Calculated properties

When a freestanding (011)-oriented HfO₂ thin film 8 cation layers thick, cut from the ferroelectric orthorhombic Pca2_1 phase (in-plane lattice biaxially strained by +1.5%, c is the polar axis, negative face decorated with H⁺ and positive face with OH⁻, each at 1 per 38 Å²) is calculated with r²SCAN+rVV10 (remark: not checked against measurements), the mean bond length of O bound to 2 cations (at the polarization's positive face) is 1.98 Å, the mean Bader charge of O bound to 2 cations (at the polarization's positive face) is -1.26 e, the mean bond length of O bound to 3 cations (at the polarization's positive face) is 2.11 Å, the mean Bader charge of O bound to 3 cations (at the polarization's positive face) is -1.30 e, the mean bond length of OH bound to 1 cation (at the polarization's positive face) is 1.93 Å and the mean Bader charge of OH bound to 1 cation (at the polarization's positive face) is -0.63 e. We ran r²SCAN+rVV10 on an isolated slab with 8 metal-atom layers built from bulk P21/c Hf₀.₅Zr₀.₅O₂ in the (1̄11) orientation (alternating Hf/Zr atomic layers, clean surfaces) (remark: not checked against measurements) and found that its mean bond length of O bound to 2 cations (at the face with the higher vacuum level) is 1.98 Å, its mean Bader charge of O bound to 2 cations (at the face with the higher vacuum level) is -1.21 e, its mean bond length of O bound to 3 cations (at the face with the higher vacuum level) is 2.14 Å, its mean Bader charge of O bound to 3 cations (at the face with the higher vacuum level) is -1.33 e, its mean bond length of O bound to 4 cations (at the face with the higher vacuum level) is 2.19 Å and its mean Bader charge of O bound to 4 cations (at the face with the higher vacuum level) is -1.36 e. We ran r²SCAN+rVV10 on an isolated slab with 7 metal-atom layers built from bulk antipolar Pbca ZrO₂ in the (210) orientation (clean slab, indexed to a 10.1 × 5.3 × 5.1 Å bulk cell) (remark: not checked against measurements) and found that its mean bond length of O bound to 2 cations (at the face with the lower vacuum level) is 2.00 Å, its mean Bader charge of O bound to 2 cations (at the face with the lower vacuum level) is -1.25 e, its mean bond length of O bound to 3 cations (at the face with the lower vacuum level) is 2.12 Å and its mean Bader charge of O bound to 3 cations (at the face with the lower vacuum level) is -1.32 e.